We ran r²SCAN+rVV10 on a surface Al atom (bonded to 3 N, and to Cl of the adsorbate; 1.8 Å below the adsorbate-free surface's top heavy atom) beside intact adsorbed SiMe3Cl on AlN(0001) with 3/4 ML of F (1 ML = one per top-layer Al atom) (coverage 1.00 × 10¹⁴ cm⁻²) (remark: the slab has an unscreened polarization field; at best metastable, as a reacted form is lower; a bond of the surface opens) and found that its length of the shortest aluminum–nitrogen bond is 1.85 Å, its maximum Al–N bond length is 1.90 Å and its interatomic distance of the Al-Cl bond (substrate to adsorbate) is 2.33 Å.